According to DD-RSH-CAM, a Ge_{Zn} center in zinc-blende ZnS (No. 216) (remark: a charge may not be stable) has an emission width at 300 K (hole capture at charge +1) of 0.52 eV.
At the DFT-HSE06 level, a Pb_{Cd} center in cubic Mg3CdTe4 (magnesium cadmium telluride) (No. 215) (ordered phase of the alloy) shows an emission width at 300 K (electron capture at charge +1) of 0.31 eV.